Computed values

When a (120)-oriented PbZn2GeN4 surface (space group Pmn2_1) is calculated with r2SCAN, the surface energy is 1.33 J/m2. When a (310) slab of LaPt2Zn9 intermetallic (space group I4_1/amd) is calculated with r2SCAN, the surface energy is 1.23 J/m2. When a (110)-oriented sigma-phase Nb2Pt surface is calculated with r2SCAN, the surface energy is 2.47 J/m2. We ran r2SCAN on the (110) surface of B2 TiOs (space group Pm-3m) and found that its surface energy is 3.18 J/m2. When a (11-21) slab of strontium rhodium germanide (SrRh3Ge2) (space group P6/mmm) is calculated with r²SCAN+rVV10, the surface energy is 1.67 J/m2. When a (116) slab of ZnSnBi2 intermetallic (space group I-42d) is calculated with r2SCAN, the surface energy is 0.42 J/m2. We ran r2SCAN on the (021) surface of RbP3O8 (space group Pc) (remark: perhaps lowered by a distortion) and found that its surface energy is 0.57 J/m2. We ran r2SCAN on the (3-2-12) surface of Ca4Mg3 (space group R-3) and found that its surface energy is 0.59 J/m2. When the (121) surface of AuCd7Sb16 (space group I222) is calculated with r²SCAN+rVV10, the surface energy is 0.47 J/m2. We ran r2SCAN on the (310) surface of Mg4Hg (space group I4/m) and found that its surface energy is 0.74 J/m2. We ran r2SCAN on a (121) slab of cadmium metastannate (CdSnO3) (space group Pnma) and found that its surface energy is 1.37 J/m2. When a (210) slab of titanium silicide (Ti5Si4) (space group P4_12_12) is calculated with PBEsol, the surface energy is 2.27 J/m2.